First-principles data

| compound | space group | method | result |
|---|---|---|---|
| BaCaLaNbO6 | Cm | HSE06 | formation energy referenced to the C2/m phases of Ba2LaNbO6 and Ca2LaNbO6 15.07 meV atom⁻¹ |
| beryllium zinc oxide Be3ZnO4 | I-42m | mBJ | calculated widest DOS gap near the Fermi level E_F 6.257 eV; calculated electronic gap between occupied and empty levels 6.257 eV |